Calculated properties

Task: estimate the r2SCAN meta-GGA result for BeRh2Ti (Fm-3m, no. 225).
Answer: shear modulus 108 GPa and Young's modulus 279 GPa

Task: estimate the r2SCAN meta-GGA result for InZr (P4/mmm, no. 123) (wavelength: 930, thickness: 10).
Answer: least plasma energy over polarisations 4.11 eV, ratio of the second-greatest to the greatest of the three principal plasma energies 1, reflectance at 930 nm 52 %, plasmonic quality −ε1/ε2 at 930 nm 0.00, lightness L* 73 and redness a* 4

Q: What does r2SCAN meta-GGA give for YRh2B2C (I4/mmm)?
A: The spin polarisation of the current, negative for the minority spin is 0.00 %, the lowest plasma frequency of any direction is 4.33 eV, the highest plasma frequency of any direction is 4.78 eV, the resistivity times mean free path is 13.6 10⁻¹⁶ Ω m², the resistivity times mean free path, along the best axis is 13.0 10⁻¹⁶ Ω m² and the resistivity times mean free path, along the worst axis is 15.2 10⁻¹⁶ Ω m².

Q: What does r2SCAN meta-GGA give for Cu2Al2Se3S (C2)?
A: The shear modulus is 33 GPa and the Young's modulus is 87 GPa.

Task: estimate the r2SCAN meta-GGA result for NiCrAs2 (P-3m1, no. 164).
Answer: density 7.04 g/cm³, energy above competing phases 57 meV/atom, cohesive energy 3.76 eV/atom and states at Fermi level 0.68 per eV per atom

Q: What does Boltzmann equation in the hybrid HSE06, with Sb's mass set to 28.1 give for wurtzite-derived Mg2SbN3 (temperature: 300, mass of: Sb, mass: 28.1)?
A: The share of the lattice thermal conductivity that is tunnelling between modes at 300 K by the Boltzmann equation in HSE06, with one element's mass changed is 0.65 %, the share of the heat-carrying phonons' scattering that is by four-phonon collisions at 300 K by the Boltzmann equation in HSE06, with one element's mass changed is 3.0 %, the free path beyond which half of the heat is carried at 300 K by the Boltzmann equation in HSE06, with one element's mass changed is 150.4 nm, the lattice thermal conductivity along a at 300 K by the Boltzmann equation in HSE06, with one element's mass changed is 54.97 W/(m K), the lattice thermal conductivity along b at 300 K by the Boltzmann equation in HSE06, with one element's mass changed is 61.41 W/(m K) and the lattice thermal conductivity along c at 300 K by the Boltzmann equation in HSE06, with one element's mass changed is 70.49 W/(m K).

Q: What does anisotropic Eliashberg theory in r2SCAN give for Sc4BSe3 (R-3m, no. 166) (spin-orbit: if heavy)?
A: The superconducting temperature by anisotropic Eliashberg theory in r2SCAN, with any correction for spin-orbit coupling is 0.0 K.

In experiments on Mg3BN3 (hexagonal, Mg3BN3(I), low-pressure phase, P63/mmc), the density is 2.4 g/cm³ (calculated from lattice parameters).
Q: What does r2SCAN meta-GGA give for Mg3BN3 (P6_3cm, no. 185)?
A: The density is 2.41 g/cm³, the energy above competing phases is 16 meV/atom and the cohesive energy is 4.71 eV/atom.

Task: estimate the r2SCAN+rVV10 result for AlSiTe (R-3m).
Answer: density 3.73 g/cm³, energy above competing phases 0 meV/atom and cohesive energy 3.98 eV/atom

Q: What does HSE06+D3 give for GaBi3Te6 (R3m, no. 160)?
A: The volume is 30 Å³ per atom.

Task: estimate the r2SCAN meta-GGA result for NaBaB12 (Fm-3m).
Answer: contrast of the reflectance between polarisations at 633 nm 0 points, mean ε2 of the transitions between bands from 800 to 2500 nm 6.6, mean absorption of a small sphere in water from 700 to 1350 nm 25.3 μm² per μm³ and mean absorption of a small sphere in water from 400 to 700 nm 4.7 μm² per μm³

Experiment gives Ag3Al (Mn type (cP20), P4332) a density of 8.7 g/cm³.
Q: What does r2SCAN meta-GGA give for Ag3Al (Fm-3m)?
A: The density is 8.71 g/cm³, the energy above competing phases is 51 meV/atom, the cohesive energy is 3.06 eV/atom and the states at Fermi level is 0.25 per eV per atom.